## interstitial H near the interface of nitrided SiO2 on 4H-SiC(11-20), 6.8 Å into the 4H-SiC from interface 2, bonded to 1 C at charge +1, bonded to 4 Si at charge -1
TASK results
remark: one site in one model; shallow levels aren't counted
stable charge state at the VBM of 4H-SiC: 1 e
q(E_F = E_C), 4H-SiC: -1 e